Computed values

reaction Ru(dmbd)(CO)3* → Ru(CO)3* + dmbd* on Ru(10-15), dmbd: 2,3-dimethylbutadiene
functional: optB88-vdW//rev-vdW-DF2
remark: this method puts whole depositions too far uphill
reaction energy (each species adsorbed separately): -1.81 eV

Si(100)-(2×1) with two H per dimer, one on each dimer atom, PCl3 adsorbed, 1.18 nm² cell
functional: rev-vdW-DF2//r2SCAN+rVV10
remark: not checked against measurements
molecular adsorption energy (negative if bound): -0.32 eV

NTi (space group Fm$\bar{3}$m), in uniaxial strain normal to (111), lateral lattice held
functional: DFT-r2SCAN
remark: past the first instability in r2SCAN
stiffness of the softest long-wavelength acoustic wave (at 15% tensile strain): 46.3 GPa
stiffness of the softest long-wavelength acoustic wave (at 24% tensile strain): -41.0 GPa
stiffness of the softest long-wavelength acoustic wave (at 36% tensile strain): -124.0 GPa

gaseous TMCTS, name: 2,4,6,8-tetramethylcyclotetrasiloxane
functional: binary-encounter-Bethe (BEB) theory on Hartree-Fock orbitals with an ωB97M-V threshold
remark: not checked against measurements
total electron-impact ionization cross section at 100 eV: 27.0 Å²
total electron-impact ionization cross section at 200 eV: 21.9 Å²
total electron-impact ionization cross section at 500 eV: 13.0 Å²
total electron-impact ionization cross section at 1000 eV: 7.91 Å²

gaseous MeCp, name: methylcyclopentadienyl radical
functional: binary-encounter-Bethe (BEB) theory on Hartree-Fock orbitals with an ωB97M-V threshold
remark: its ionization threshold is unsure
peak total electron-impact ionization cross section: 13.4 Å²

gas-phase reaction cyclo[C(CH2CH3)(SiH3)CHCHCHCH] → EtCp + SiH3
functional: ωB97M-V//PBE0-D3(BJ)
remark: not checked against measurements
reaction enthalpy at 298 K: 282.2 kJ/mol

the reaction Co(CH2CHCH2)* → Co* + CH2CHCH2* on Co/Si-terminated CoSi(100) precovered with 8.5 SiCl per nm², 1.17 nm² cell
functional: harmonic transition-state theory on RPBE//rev-vdW-DF2
remark: the layer rearranges into a higher form than its reference, and a lower one may exist; the program warned about an electronic state; an adsorbed state may be short-lived; the search may have missed a lower arrangement of the layer; a lower path may have been missed; no saddle, and the path may rise further
log10 of the backward rate constant in s⁻¹ (300 °C, per site at unit coverages): -5.1

ZrO$_{2}$:Ba (3.12 cat%) in the monoclinic P21/c phase with compensating V_O on 1.56% of sites, clamped to the polar phase's (001) plane at +3% biaxial strain, in its own lowest orientation, one quasi-random Zr31BaO63 cell
functional: r2SCAN+rVV10
volume per cation site: 35.93 Å³
mean in-plane stress (positive if tensile): 3.0 GPa

polar dissociation of an isolated TaO$_{2}$F molecule to TaO$_{2}$⁺ and F⁻ by electron impact
functional: ωB97M-V//ωB97X-D3(BJ)
remark: not checked against measurements
thermochemical threshold energy at 0 K: 11.32 eV

amorphous SiO2 with 4.1 OH per nm², etch step (*O)2SiF2 + H2O(g) → (*O)SiF2(OH) + *OH (H2O breaking the Si-O back bond; once the site has reacted with 1 HF), at a site where one Si atom starts bonded to F at 1.57, F at 1.57, O at 1.61, O at 1.61 Å, 1.45 nm² cell
functional: r2SCAN+rVV10
remark: this method missed its lab check on barriers; a higher saddle may lie on the way; one patch of a glass that a learned potential made; one site of one small amorphous model; the surface is metastable, as it has a lower form
activation barrier (from the adsorbed state): 1.59 eV
transition-state energy (relative to the separated reactants): 0.79 eV
reverse barrier: 1.20 eV

freestanding (111)-oriented monoclinic HfO$_{2}$ (P21/c) thin film with a thickness of 5 cation layers, with 3 HCl taken up on each face per 49 Å² cell
functional: r2SCAN+rVV10
remark: not checked against measurements; sensitive to the arrangement of H
effective coordination number in cation layer 1 (counted from the face with the higher vacuum level): 6.5
effective coordination number in cation layer 2 (counted from the face with the higher vacuum level): 6.7
effective coordination number in cation layer 3 (counted from the face with the higher vacuum level): 6.8
effective coordination number in cation layer 4 (counted from the face with the higher vacuum level): 6.7
effective coordination number in cation layer 5 (counted from the face with the higher vacuum level): 6.6

amorphous form of In$_{2}$O$_{3}$, In atom (with a share of the trapped electrons; neighbours O at 2.16, 2.20, 2.27 and 2.33 Å; nearest metal In at 2.85 Å; 4.42 Å from the defect) at interstitial H (charge -1; as a hydroxyl; nearest metals In at 2.2 Å, In at 2.4 Å, In at 2.5 Å, In at 3.0 Å and In at 3.4 Å)
functional: r2SCAN ΔSCF
remark: not checked against measurements; a learned potential made the glass; it may ionize in a larger cell; metals trap two of the electrons, and in HSE06 such forms are almost never as stable as charge +1; without the cell's charged background, about 0.2 eV higher per unit of positive charge
core-level In 3d binding-energy shift (relative to its element's mean in the defect-free film): -0.40 eV

low-density amorphous InGaZnO$_{4}$ (5.24 g/cm³), Zn atom (neighbours O at 1.95, 2.03 and 2.09 Å; H at 1.53 Å; nearest metal Zn at 2.96 Å; 1.53 Å from the defect) at an O vacancy holding one H (charge -1; as H on metal; the missing O was bonded to 2 In and 1 Zn; nearest metals In at 1.6 Å, In at 1.8 Å, Zn at 2.2 Å, Zn at 2.6 Å and In at 3.4 Å)
functional: DFT-r2SCAN
remark: such values missed their lab check; a learned potential made the glass; metals trap two of the electrons, and in HSE06 such forms are almost never as stable as charge +1
quadrupole coupling C_Q of ⁶⁷Zn: -33.2 MHz
field-gradient asymmetry η: 0.62

bilayer PtS$_{2}$ stacked AbC AcB with one layer rotated in plane by 180°, at +2% biaxial strain, sites lettered from the bottom, anions in capitals
functional: optB86b-vdW
remark: not checked against measurements; sensitive to the choice of valence shells
interlayer spacing between the facing atomic planes: 2.751 Å

CuAu-type In$_{0.5}$Ga$_{0.5}$As, diffusion of the $\mathrm{Sb_{As}}$-$\mathrm{V_{As}}$ complex, an ordered alloy, path: the lowest for long-range travel, charge +1
functional: DFT-r2SCAN
remark: a rival form or path lies close; not checked against measurements
lowest principal value of the saddle's elastic dipole less the ground state's orientation average (positive if it expands the crystal): -6.8 eV
middle principal value of the saddle's elastic dipole less the ground state's orientation average (positive if it expands the crystal): 2.1 eV
highest principal value of the saddle's elastic dipole less the ground state's orientation average (positive if it expands the crystal): 5.3 eV

the reaction SiI3OCH(CH2N(CH3)2)(CH3)* → dmap* + SiI3* on Si-terminated NiSi2(111), dmap: 1-dimethylamino-2-propoxide
functional: rev-vdW-DF2
remark: not checked against measurements
reaction energy (each species adsorbed separately): -1.04 eV

CH3OH adsorbed on Si-terminated Mo5Si3(110)
functional: rev-vdW-DF2
zero-point energy change on adsorption: 0.06 eV
net Bader charge on the adsorbate: 0.00 e
work function change on adsorption (one adsorbate per 1.01 nm²): -0.89 eV
highest harmonic wavenumber of the adsorbate: 3441 cm-1

clean (111) surface of copper, reaction Ru(tmm)(CO)3 → Ru(CO)3* + tmm* (Ru(tmm)(CO)3 = tricarbonyl(trimethylenemethane)ruthenium) at a full inhibitor layer of butylphosphonic acid (bound by BuPO3H2 → PC4H10O3* + ½ H2; 5.4 per nm²), 1.48 nm² cell
functional: r2SCAN+rVV10
remark: not checked against measurements; a surface atom is drawn up, over an unknown barrier; from a constrained structure, not a true saddle; its electronic state is in doubt
transition-state energy (relative to the separated reactants): 3.10 eV
activation barrier (from the adsorbed state): 3.48 eV
shift of the transition-state energy by the inhibitor (inhibited less uninhibited surface, each at its best site): 3.64 eV

gas-phase dissociation TaCl2(OMe) → TaCl2 + OCH3
functional: B2GP-PLYP-D3(BJ)//ωB97X-D3(BJ)
remark: not checked against measurements; a ground state's spin is unsure
bond dissociation energy at 0 K: 5.18 eV

isolated neutral Mn–Nb atom pair, lowest electronic state found, relative to the separate atoms
functional: scalar-relativistic PBE0
remark: not checked against measurements
interaction energy (0.6 Å apart): 941.8 eV
interaction energy (0.7 Å apart): 524.8 eV
interaction energy (0.8 Å apart): 288.7 eV
interaction energy (0.9 Å apart): 162.8 eV
interaction energy (1 Å apart): 93.41 eV
interaction energy (1.1 Å apart): 53.48 eV

wz-Al$_{0.67}$Sc$_{0.33}$N with a cation-site La concentration of 2.08%, stress-free, one quasi-random Al31Sc16LaN48 cell
functional: DFT-r2SCAN
remark: the same calculation in r2SCAN+rVV10 missed its lab check
electromechanical coupling kt²: 19.2 %

isolated neutral O–Te atom pair, lowest electronic state found, relative to the separate atoms
functional: scalar-relativistic LDA
remark: not checked against measurements
interaction energy (1.1 Å apart): 37.04 eV
interaction energy (1.2 Å apart): 18.97 eV
interaction energy (1.3 Å apart): 7.884 eV
interaction energy (1.4 Å apart): 1.273 eV
interaction energy (1.5 Å apart): -2.523 eV
interaction energy (1.6 Å apart): -4.567 eV

gaseous Zr(OtBu)3, name: tris(tert-butoxo)zirconium
functional: ωB97X-D3(BJ)
Zr-O distance (center to ligand): 1.931 Å
O-Zr-O angle: 120 degrees

(100) crystal plane of beta-phase ZrF$_{4}$, as a surface, reaction Zr* + 4 F* + 2 CO(g) → Zr vacancy + ZrF4(CO)2(g) at a top Zr atom (originally bonded to 6 F), 1.54 nm² cell
functional: r2SCAN+rVV10
remark: not checked against measurements
overall reaction energy per atom removed: 2.83 eV